Simulation summary

compound & functional & remark & result \\
\hline
gas-phase insertion Pt(CH3)3Cp + SiF2 → Pt(SiF2CH3)(CH3)2Cp & ωB97X-D3(BJ) & - & Hirshfeld charge on the Pt in the product 0.40 e; Hirshfeld charge on the Si in the product 0.36 e \\
gas-phase oxidative-addition pathway from Pt(CH$_{3}$)$_{2}$(CO) + CH$_{3}$CH$_{2}$I to Pt(C$_{2}$H$_{5}$)(CH$_{3}$)$_{2}$I(CO) & ωB97X-D3(BJ) & the path may end in a higher isomer of the product & Hirshfeld charge on the Pt in the product 0.43 e \\